First-principles data

[r2SCAN+rVV10] dimerized Ge(100)-(2×1) slab with one Ge–SH and one Ge–H bond per dimer (all Ge–SH on the same side of the row), band of the torsion of CH3 bonded to N (mixed with the skeletal bend at Hf bonded to three N and S; 2 modes per cell) at the reacting site after the step S-H* + Hf(NMe2)4 → S-Hf(NMe2)3* + HNMe2, in-plane cell area of 1.3 nm² (remark: not checked against measurements; the product may have lower forms): infrared intensity (per cell, field normal to the surface) = 0.8 km/mol
[r2SCAN+rVV10] amorphous Si₂N₂O with surface concentrations [NH₂] = 1.7 nm⁻², [OH] = 3.4 nm⁻² and [NH] = 3.4 nm⁻², etch step (*N)(*O)2SiF + H2O(g) → (*N)(*O)SiF(OH) + *OH (H2O breaking the Si-O back bond), at the Si initially bonded to F (1.59 Å), O (1.62 Å), O (1.62 Å) and N (1.70 Å), breaking its 1.62 Å bond, 1.18 nm² cell (remark: its edge-sharing tetrahedra may be unusually reactive; one patch of a glass that a learned potential made; one site of one small amorphous model; the surface is metastable, as it has a lower form): change in the cell's outward dipole (with the products adsorbed, from the surface before the step) = -0.08 e Å
[RPBE] Ni [Fm-3m], Cr–vacancy pair (V_Ni–Cr_Ni), in the most stable geometry along its diffusion pathway (remark: a rival form or path lies close; this method missed its lab check): relaxation volume = -2.6 Å³
[r2SCAN+rVV10] polar orthorhombic (Pca21) ZrO2 with Zn on 3.12% of the cation sites and compensating vacancies on 1.56% of the O sites, (111) film at -2% biaxial strain, one quasi-random Zr31ZnO63 cell, uniform polarization reversal with oxygen crossing the cation planes, through Pbcm (remark: not checked against measurements): switching barrier = 108.7 meV per formula unit, energy of the reversed state relative to the start, with the dopants left in place = -0.2 meV per formula unit, spontaneous polarization (half the charge switched along c) = 63.8 μC/cm², spontaneous polarization (normal to the film) = 38.1 μC/cm²
[LDA] Ca-doped polar orthorhombic HfO₂ (Pca2₁) with Ca on 6.25% of cation sites and charge-compensating vacancies on 3.12% of O sites, ε = -2% (biaxial), (111) film, Hf₃₀Ca₂O₆₂ SQS supercell, uniform P reversal, spacer and polar layers trading places (remark: not checked against measurements): switching barrier = 69.5 meV per formula unit, energy of the reversed state relative to the start, with the dopants left in place = 55.5 meV per formula unit, spontaneous polarization (half the charge switched along c) = 52.7 μC/cm²
[LDA] perovskite-phase BaZrO₃ with Zn occupying 1 of the Ba sites in 8 formula units, zero stress, P1, pseudocubic a ≤ b ≤ c, monodomain, 0 K, clamped (remark: not checked against measurements; the cell is polar, so this may be a frozen ferroelectric's response): permittivity between fields of ±1 MV/cm (along a) = 35.3, polarization induced by 1 MV/cm (along a) = 3.03 μC/cm², energy density stored at 1 MV/cm (along a) = 1.52 J/cm³
[PBE0-D3(BJ)//ωB97X-D3(BJ)] the gas-phase abstraction Si(CH3)4 + NH2 → Si(CH2)(CH3)3 + NH3: reaction enthalpy at 298 K = -23.2 kJ/mol
[rev-vdW-DF2] hydroxylated monoclinic HfO2(-111), with 2.3 terminal OH and 2.3 bridging OH per nm², band of the Hf-O stretch of O bonded to two Hf and Ru (mixed with the skeletal bend at Hf bonded to six O; one mode per cell) at the reacting site after the step O-H* + Ru(EtCp)(dmpd) → O-Ru(EtCp)* + Hdmpd (dmpd = 2,4-dimethylpentadienyl), 1.3 nm² cell (remark: such values missed their lab check in r2SCAN+rVV10; the product may have lower forms; less sure, as it couples to atoms that were held): harmonic wavenumber = 639 cm-1
[r2SCAN+rVV10] clean β-Si₃N₄(0001) slab, C atom (in C6H17N2Si; bonded to 3 H and Si) of reacted SiMe2(NMe2)2 (split into C6H17N2Si (on N and Si) and H (on N)), θ = 0.67 nm⁻² (remark: the surface is metastable, as it has a lower form; other products may be lower): bond length C-H = 1.09 Å, bond length C-Si = 1.91 Å, height above the adsorbate-free surface's top heavy atom = 3.2 Å
[rev-vdW-DF2] low-cristobalite SiO₂(101) (single-silanol coverage: 4.9 nm⁻²), band of the Si-O stretch of OH bonded to Si (mixed with the bend of OH bonded to Si; motion of the slab's own bonds; the higher in wavenumber of 2 such; one mode per cell) at the reacting site before the step O-SiMe3* + SiH2(NEt2)2 → O-SiH2(NEt2)* + SiMe3(NEt2) (earlier: SiMe3(NMe2) binds at O-H and loses NMe2 as HNMe2), in-plane cell area of 1.6 nm² (remark: such values missed their lab check in r2SCAN+rVV10): harmonic wavenumber = 928 cm-1
[r2SCAN on HSE06 geometries] baddeleyite (ZrO₂), Co substituting for Zr (Co_Zr), charge 0, spin 5/2, about C1 symmetry, nucleus: Co with 6 O at 1.84 to 2.15 Å, part of the defect and with the most spin (remark: not checked against measurements): quadrupole coupling eQVzz/h of ⁵⁹Co = 115 MHz
[r2SCAN+rVV10] polar o-ZrO₂ co-doped on the cation sublattice with Ge (3.12%) and Sn (3.12%), stress-free, Zr₃₀GeSnO₆₄ SQS supercell, one configuration (remark: not checked against measurements): calculated band gap (counting any defect levels) = 4.21 eV
[PBEsol on HSE06 geometries] theta-Al₂O₃, complex formed by Mg substituting for Al and Ga substituting for Al (Mg_Al–Ga_Al), charge +1, spin 1, on the Al site with 4 O at a mean 1.77 Å and the Al site with 6 O at a mean 1.93 Å, about C1 symmetry, nucleus: O with 2 Al at 1.83 to 1.97 Å and 1 Mg at 2.10 Å, 3.18 Å from the atom with the most spin: isotropic ¹⁷O hyperfine coupling a = -9.50 MHz, axial ¹⁷O hyperfine coupling b (A∥ = a + 2b) = -34.3 MHz, quadrupole coupling eQVzz/h of ¹⁷O = -6.51 MHz, net spin on the atom (in its Voronoi cell) = 0.465 electrons
[PBEsol ΔSCF on HSE06 geometries] Hf₀.₅Zr₀.₅O₂ (orthorhombic, (100) orientation) on Al₂O₃ (amorphous), Zr atom (bonded to 6 O at 2.12 to 2.29 Å; 2.1 Å from the defect's centre; 1.4 Å into the orthorhombic Hf0.5Zr0.5O2 from the interface) at an O vacancy (charge -1; spin moment 1 μB; at the interface) in a stack (remark: atoms' shifts narrowly missed their lab check; one small model of the interface; the alloy is an ordered stand-in): initial-state part of the Zr 3d shift (relative to the mean line inside the orthorhombic Hf0.5Zr0.5O2 without the defect) = -1.06 eV, final-state (screening) part of the Zr 3d shift (relative to the mean line inside the orthorhombic Hf0.5Zr0.5O2 without the defect) = -0.73 eV
[HSE06] ZnTe [F-43m], vacancy of Te next to a vacancy of Te, in its lowest form at each charge (remark: not checked against measurements): change in formation energy at a hydrostatic volume change of -1.5% (charge 0) = -113 meV, change in formation energy at a hydrostatic volume change of +1.5% (charge 0) = 78 meV, change in formation energy at -2% biaxial strain in the (001) plane in the most favourable orientation (charge 0) = -289 meV, change in formation energy at -1% strain under uniaxial stress along [110] in the most favourable orientation (charge 0) = -90 meV, change in formation energy at +1% strain under uniaxial stress along [110] in the most favourable orientation (charge 0) = -11 meV
[PBEsol on r2SCAN geometries] Pd2Si [P-62m], Hf migration by the vacancy mechanism, on Pd's site, paired with a vacancy of Pd, rich limits set by the pure elements or spontaneous vacancies, ignoring other compounds (remark: the same calculation in r2SCAN missed its lab check; the whole cell distorts, so it may depend on the cell's size; diffusion in real samples may be far faster): activation energy of diffusion with equilibrium vacancies (Pd-rich) = 3.18 eV, activation energy of diffusion with equilibrium vacancies (Si-rich) = 2.04 eV
[PBEsol on r2SCAN geometries] Al1 Rh1 [Pm-3m], Sn substituting for Al (Sn_Al) (remark: not checked against measurements): solution energy (against bulk Sn and bulk Al) = 2.20 eV
[r2SCAN] a-GaZnO (Ga:Zn = 1:2), Zn atom (bonded to 3 O; 2.56 Å from the defect) at interstitial H (charge -1; as a hydroxyl; nearest metals Ga at 2.4 Å, Zn at 2.4 Å, Zn at 2.5 Å, Zn at 2.6 Å and Zn at 2.7 Å) (remark: not checked against measurements; a learned potential made the glass; metals trap two of the electrons, and in HSE06 such forms are almost never as stable as charge +1; without the cell's charged background, about 0.2 eV higher per unit of positive charge; with the core hole its sign may differ): initial-state Zn 1s binding-energy shift (relative to its element's mean in the defect-free film) = 0.20 eV, initial-state Zn 1s binding-energy shift (relative to the same atom without the defect) = -0.28 eV
[HSE06 on r2SCAN geometries] a-GaZnO (Ga:Zn = 2:1), Zn atom (bonded to 4 O; 2.81 Å from the defect) at an O vacancy holding two H (charge +2; as one H on metal and a hydroxyl; the missing O was bonded to 2 Ga and 2 Zn; nearest metals Ga at 1.7 Å, Ga at 2.3 Å, Zn at 2.4 Å, Zn at 2.5 Å and Ga at 3.5 Å) (remark: such values missed their lab check; a learned potential made the glass): quadrupole coupling C_Q of ⁶⁷Zn = -22.9 MHz
[r2SCAN] Si [Fd-3m], ordered alloy with Te on 1 of 16 Si sites, neutral Si15Te cell of symmetry R3m, in tension along [111], other stresses relaxed (remark: the cell distorts with no load, and only one orientation of that was followed; a metastable form, as the cell has a lower one with no load): strain energy (at 15% tensile strain) = 182.9 meV/atom, strain energy (at 16.2% tensile strain) = 208.0 meV/atom, strain energy (at 16.9% tensile strain) = 220.5 meV/atom, strain energy (at 17.2% tensile strain) = 226.6 meV/atom, strain energy (at 17.5% tensile strain) = 232.4 meV/atom
[r2SCAN] amorphous indium gallium zinc oxide with an atomic ratio of In:Ga:Zn = 2:3:1, Ga atom (bonded to 4 O; 3.32 Å from the defect) at interstitial H (charge +1; as a hydroxyl; nearest metals Ga at 2.5 Å, Zn at 2.6 Å, Zn at 2.8 Å, In at 2.9 Å and In at 2.9 Å) (remark: such values missed their lab check; a learned potential made the glass): quadrupole coupling C_Q of ⁷¹Ga = -1.4 MHz, field-gradient asymmetry η = 0.84
[HSE06] 4H-SiC [P6₃mc], complex formed by Ti substituting for Si and Mg substituting for Si (Ti_Si–Mg_Si), 4H polytype, charge -1, spin 1/2, on the quasi-cubic site of Si and the quasi-cubic site of Si, about C1 symmetry, nucleus: C with 3 Si at 1.85 to 1.87 Å and 1 Mg at 2.18 Å, with the most spin: isotropic ¹³C hyperfine coupling a = 48.2 MHz, axial ¹³C hyperfine coupling b (A∥ = a + 2b) = 52.5 MHz, net spin on the atom (in its Voronoi cell) = 0.558 electrons, net s spin on the atom (in its PAW sphere) = 0.017 electrons, net p spin on the atom (in its PAW sphere) = 0.296 electrons
[transition-state theory on RPBE//r2SCAN+rVV10] adsorbate-free Si(001)-(2×1) strained biaxially by −3.0% in the surface plane, reaction Bi (adatom) + Si (top layer) → Bi (top layer) + Si (adatom) (an adatom's exchange into the top layer), A = 2.22 nm² per surface cell (remark: not checked against measurements): log10 of the rate constant of crossing the barrier in s⁻¹ (400 °C) = 3.4, log10 of the rate constant of crossing the barrier in s⁻¹ (600 °C) = 5.6, log10 of the rate constant of crossing the barrier in s⁻¹ (800 °C) = 7.0, log10 of the rate constant of crossing the barrier in s⁻¹ (1000 °C) = 8.0
[PBE0-D3(BJ)//ωB97X-D3(BJ)] gas-phase reaction between VOCl₃ and SiCl₂ yielding the insertion product VO(SiCl₃)Cl₂ (remark: the same calculation in ωB97M-V missed its lab check on transition metals' reaction enthalpies; a species has a lower, rearranged form): reaction enthalpy at 298 K = -136.6 kJ/mol
[r2SCAN] O-site F dopant in amorphous InGaZnO (In/Ga/Zn = 1/2/1), on the O site with neighbors Ga (1.95 Å), Ga (1.98 Å), Zn (2.03 Å) and In (2.16 Å) in the pristine host (remark: a learned potential made the glass; not checked against measurements; one site in one model): Fermi level, counted upwards from the conduction band minimum, at which the ion takes two electrons and parts into a neutral O vacancy and a distant ion (charge +1) = 0.83 eV
[RPBE//rev-vdW-DF2] the reaction Mo(N(CH3)2)4* + H* → Mo(N(CH3)2)3* + HN(CH3)2* on Mo/Si-terminated tetragonal MoSi2(110) (remark: the saddle is only one stage's, and another may be higher; DFT didn't follow the whole path): activation barrier from the separately adsorbed reactants = 1.21 eV
[B3LYP-D4/C-PCM] Ge–H bond oxidation in GeH₃-H by aqueous H₂SO₅, 3 additional explicit water molecules, 1 M preassociated etchant, single-step oxidation (remark: this method missed its lab check; B3LYP-D4 and ωB97M-V disagree, so the saddle may be misplaced; ωB97M-V's barriers for Ge and SiGe are far above those from measured etch rates): Gibbs energy rise at 25 °C (between the two points that set ωB97M-V's barrier) = 92.3 kJ/mol
[r2SCAN] a-InZnO (In:Zn = 1:1), O atom (bonded to 2 In and 2 Zn; 2.61 Å from the defect) at an O vacancy with one H 3.4 Å away (charge -1; as H on metal; the missing O was bonded to 3 In and 1 Zn; the metals nearest to the vacant site are Zn at 1.6 Å, In at 1.9 Å, In at 1.9 Å, In at 2.8 Å and In at 3.4 Å) (remark: such values missed their lab check; a learned potential made the glass; it may ionize in a larger cell; metals trap two of the electrons, and in HSE06 such forms are almost never as stable as charge +1; the sign means little, as η is near 1): quadrupole coupling C_Q of ¹⁷O = -2.95 MHz, field-gradient asymmetry η = 0.97
[HISS] N replacing O near the interface of an amorphous Al₂O₃ layer on amorphous InGa₃Zn₂O₈, 6.3 Å into the amorphous InGa3Zn2O8 from interface 1, at a site bonded to 1 Ga + 2 In + 1 Zn, Fermi level at the VBM of amorphous InGa3Zn2O8, against N2 molecules and O2 molecules (remark: one site in one model; not converged with the cell's size; not checked against measurements): formation energy (charge +1) = 2.14 eV
[r2SCAN+rVV10] MFM capacitor at V = 0 (film: Pca21 Hf₀.₅Zr₀.₅O₂ (001), both electrodes: Mo (110)), 8 cation planes thick, ordered alloy, bcc Mo strained to fit the film, abrupt single-domain model, polarization counted from cubic fluorite, with Ru in place of the metal of the electrode's first plane at its top interface, polarized toward the top interface, planes counted from the interface that the polarization points away from (remark: not checked against measurements; an electrode reconstructed): mean cation Bader charge in cation plane 1 = 2.46 e, mean cation Bader charge in cation plane 2 = 2.67 e, mean cation Bader charge in cation plane 3 = 2.67 e, mean cation Bader charge in cation plane 4 = 2.67 e, mean cation Bader charge in cation plane 5 = 2.67 e, mean cation Bader charge in cation plane 6 = 2.67 e
[PBEsol ΔSCF on r2SCAN+rVV10 geometries] AlN(10-10) with one NH₂ on each surface Al atom and one H on each surface N atom, N atom (in C6H18N3Sn; bonded to 2 C and Sn; one of 2 alike) of the adsorbed product of the step N-H* + Sn(NMe2)4 → N-Sn(NMe2)3* + HNMe2, θ = 1.08 nm⁻² (remark: not checked against measurements; the product may have lower forms): core-level N 1s binding-energy shift (relative to N bonded to 2 C and Sn in gaseous Sn(NMe2)4) = -2.06 eV
[HISS] β-Ga₂O₃, complex formed by a Ga monovacancy and Zr substituting for Ga (V_Ga–Zr_Ga), Ga sites with 4 O ligands, mean bond length 1.84 Å, and 4 O ligands, mean bond length 1.84 Å, net spin moment 2 μB when the charge is 0 and 1 μB when it is -1 (remark: it has rearranged away from the named sites; one charge is never the lowest (negative U); such values missed their lab check): vertical emission energy if radiative (electron capture at charge 0) = 1.36 eV, vertical photoionization energy (electron release from charge -1) = 4.25 eV